First-principles data

Crystal; Case; Method; Remark; Result
reaction Ru(cymene)(tmm)* → Ru(cyclo[C(CH(CH3)2)CHCHC(CH2)CHCH])(tmm)* + H* on Ru(0001) precovered with 5.0 H per nm²; 1.59 nm² cell, cymene: p-cymene, tmm: trimethylenemethane; r²SCAN+rVV10//rev-vdW-DF2; "the same calculation in rev-vdW-DF2 missed its lab check on clean surfaces' barriers; the search may have missed a lower arrangement of the layer; any barrier to entering the layer is left out"; energy of the transition state relative to the gas-phase reactant -1.83 eV
SiCl3OH(ads) → SiCl2OH(ads) + Cl(ads) on hexagonal MoSi2(10-11) (Si termination); -; RPBE//rev-vdW-DF2; -; energy of the transition state relative to the gas-phase reactant 1.26 eV
reaction Rh(C2H4)2(Cp)* → Rh(C2H4)(Cp)* + C2H4* on Rh(111) precovered with 1.3 (Cp) per nm²; A = 1.57 nm²; optB88-vdW//rev-vdW-DF2; "the same calculation in rev-vdW-DF2 missed its lab check on clean surfaces' barriers; any barrier to entering the layer is left out"; energy of the transition state relative to the gas-phase reactant -0.16 eV
AlHCl2* → AlCl2* + H* on Ir(111); -; RPBE//rev-vdW-DF2; -; energy of the transition state relative to the gas-phase reactant -1.96 eV
SiF4* → SiF3* + F* on W(110); -; RPBE//rev-vdW-DF2; DFT didn't follow the whole path; energy of the transition state relative to the gas-phase reactant 0.68 eV
reaction Cu(acac)2* → Cu(CH3C(O)CHC(CH2)O)(acac)* + H* on Al-terminated θ-CuAl2(001) precovered with 5.5 C2H5 per nm²; 1.83 nm² cell, acac: acetylacetonate; r²SCAN+rVV10//rev-vdW-DF2; "the same calculation in rev-vdW-DF2 missed its lab check on clean surfaces' barriers; the surface itself rearranges; the layer rearranges into a higher form than its reference, and a lower one may exist"; energy of the transition state relative to the gas-phase reactant 0.28 eV
the reaction Si3H8* → SiH3SiH2SiH2* + H* on Si-terminated C49-TiSi2(021) (axes a < c < b); -; rev-vdW-DF2; "this method missed its lab check; the barrier may be too low, as DFT didn't follow the whole path"; energy of the transition state relative to the gas-phase reactant -0.81 eV
the reaction SiH4* → SiH3* + H* on Mo(321); -; r²SCAN+rVV10//rev-vdW-DF2; "the same calculation in rev-vdW-DF2 missed its lab check; the path may rise further; it probably has a faster way to split; only an estimate, as no saddle converged; a reactant or product has no intact minimum"; energy of the transition state relative to the gas-phase reactant -2.54 eV
reaction Al(CH3CH(CH2)CH3)2(CH3O)* → Al(CH3CH(CH2)CH3)(CH3O)* + CH3CH(CH2)CH3* on Al-terminated Al3Ta(110); -; r²SCAN+rVV10//rev-vdW-DF2; "the same calculation in rev-vdW-DF2 missed its lab check; the path may not begin at the reactant's pose; the top lies below the separated reactants or products"; energy of the transition state relative to the gas-phase reactant -2.42 eV
the reaction chd* → cyclo[CH2CHCHCHCHCH]* + H* on Al-terminated Al3Ti(110); chd: 1,3-cyclohexadiene; RPBE//rev-vdW-DF2; -; energy of the transition state relative to the gas-phase reactant 1.23 eV
the reaction SiF3I* → SiF2I* + F* on Si-terminated IrSi(011) (axes b < a < c); -; RPBE//rev-vdW-DF2; "the path may rise further; only an estimate, as no saddle converged; further bonds break past the saddle"; energy of the transition state relative to the gas-phase reactant 0.93 eV
formation of 2 CH3* from C2H6* on the Ru/Si termination of CsCl-type RuSi(110); -; RPBE//rev-vdW-DF2; -; energy of the transition state relative to the gas-phase reactant 3.16 eV
dissociation of SiI3N(C(CH3)(NCH3))(CH3)* into SiI2N(C(CH3)(NCH3))(CH3)* and I* on the Si-terminated (011) surface of MnP-type RhSi (axes b < a < c); -; r²SCAN+rVV10//rev-vdW-DF2; the same calculation in rev-vdW-DF2 missed its lab check; energy of the transition state relative to the gas-phase reactant -1.58 eV
cyclo[CH2CH2CH2CH2CH2CH2CH2CH2]* + * → cyclo[CH2CH2CH2CH2CH2CH2CH2CH]* + H* over Cu(111); -; RPBE//rev-vdW-DF2; -; energy of the transition state relative to the gas-phase reactant 2.25 eV
the reaction Al(CH3CH(CH2)CH3)2(EtCp)* → Al(CH3CH(CH2)CH3)2* + (EtCp)* on Al/Co-terminated CoAl(110); -; r²SCAN+rVV10//rev-vdW-DF2; "the same calculation in rev-vdW-DF2 missed its lab check; the slab's lower magnetic state isn't used"; energy of the transition state relative to the gas-phase reactant -2.85 eV
dissociation of adsorbed SiClI3 into SiI3* and Cl* on Si-terminated t-WSi2(112) (tetragonal); -; rev-vdW-DF2; this method missed its lab check; energy of the transition state relative to the gas-phase reactant -0.83 eV
decomposition of H2O* to OH* + H* over Al/Ni-terminated NiAl(110) in the presence of preadsorbed atomic oxygen (10.7 atoms/nm²); A = 0.94 nm²; rev-vdW-DF2; "this method missed its lab check on clean surfaces' barriers; the barrier may be too high, as the path starts above the reactants' lowest state; the surface itself rearranges; any barrier to entering the layer is left out"; energy of the transition state relative to the gas-phase reactant -0.09 eV
the reaction Al(CH3)3* → Al(CH3)2* + CH3* on Al/Sc-terminated Al3Sc(111) precovered with 16.4 Al per nm²; 1.16 nm² cell; rev-vdW-DF2; "this method missed its lab check on clean surfaces' barriers; the surface itself rearranges; only an estimate, as no saddle converged"; "energy of the transition state relative to the gas-phase reactant -1.13 eV; energy of the transition state less that on the clean surface, both relative to the gas -0.27 eV"